Simulation summary

## amorphous indium gallium zinc oxide (In:Ga:Zn = 1:3:6 in atomic ratio) with interstitial fluorine, mean over 3 sites with 1 In + 2 Zn around the defect's anion
HSE06 results
remark: a learned potential made the glass; not checked against measurements; a lower hop is often missed; one hop doesn't show how mobile it is
minimum F jump barrier, charge state -1: 0.58 eV

## an interstitial O2 molecule in amorphous In-Ga-Zn oxide (In:Ga:Zn = 2:1:2), mean over sites beside voids
HISS results
remark: a learned potential made the glass; not checked against measurements; it may sooner change its charge at most sites; a lower hop is often missed; one hop doesn't show how mobile it is; the sites that gave a value needn't be typical
lowest single-hop migration barrier of O2 in charge state 0: 1.35 eV

## Cl_i in low-density a-InGaZnO4 (ρ = 4.75 g/cm³), site-averaged
HSE06 results
remark: a learned potential made the glass; not checked against measurements; a lower hop is often missed; one hop doesn't show how mobile it is
minimum Cl jump barrier, charge state -1: 0.82 eV

## F on O's site in amorphous In-Ga-Zn oxide (In:Ga:Zn = 5:1:3), mean over sites
HSE06 (relaxed in HSE06) results
remark: a learned potential made the glass; not checked against measurements; a lower hop is often missed; one hop doesn't show how mobile it is
minimum F jump barrier, charge state +1: 1.46 eV